DFT results

compound, theory, E − E_initial [eV]
"Si: the Si(001) surface with 3 Ge and 2 H added, and 1 Si removed, structure c7f725", PBEsol, 0.68